Simulation summary

Task: estimate the r²SCAN on r²SCAN+rVV10 geometries result for a C atom (in a molecule with no bond to the surface; bonded to 3 H and C; one of 3 alike) of intact adsorbed tBuCOOH on amorphous SiO2 with 4.1 OH per nm² (coverage 0.69 per nm²) (remark: one small patch, and a learned potential made the glass; the surface is metastable, as it has a lower form).
Answer: Bader charge of C (ground state) 0.00 e, Bader charge of C (with the core hole, counting its charge) -1.07 e, adsorbate's gain of Bader electrons with the core hole (which overstates the charge transfer) 0.06 and range of the initial-state C 1s shifts over the like atoms (highest less lowest) 0.12 eV